Computed values

At the DFT-r2SCAN level, a (100) film of Nb4SiBi2 (about 10 Å thick (on the ordered crystal's own axes), with V for the outermost Nb) (remark: doubtful) shows a workfunction of 4.57 eV.

At the DFT (LDA) level, the (10-10) surface of Sc3GaO (P63/mmc) (21.0 Å film) shows a workfunction of 3.60 eV.

At the DFT (LDA) level, the (010) face of Zr2Co2Al (#71) (7.8 Å film) shows a workfunction of 4.46 eV.

At the DFT-r2SCAN level, the (10-10) face of SrPd2In (#166) (8.0 Å film) shows a workfunction of 3.24 eV.

At the r2SCAN+rVV10 level, the (101) face of Sr2PdGa10 (#139) (4.3 Å film) shows a workfunction of 3.93 eV.

At the MVS level, the (10-10) face of ScV2B6 (#191) (4.5 Å film) shows a workfunction of 5.48 eV.

At the DFT-HSE06 level, a (0001) film of Mg3La (about 8 Å thick, with Cd for the outermost La) shows a workfunction of 3.35 eV.

At the DFT-PBEsol level, the (10-10) face of MgYAl (#189) (12.6 Å film) shows a workfunction of 3.29 eV.

According to DFT-PBEsol, a (101) film of Y5RuAg4 (about 10 Å thick (on the ordered crystal's own axes)) has a workfunction of 3.48 eV.

According to WC, the (110) face of MgY2 (#123) (5.2 Å film) has a workfunction of 2.48 eV.

According to DFT-PBEsol, the (100) face of CaAg2Ga (#62) (7.7 Å film) has a workfunction of 2.94 eV.

At the DFT (LDA) level, the (11-20) surface of NiSiP2 (P3m1) (6.9 Å film) shows a workfunction of 5.41 eV.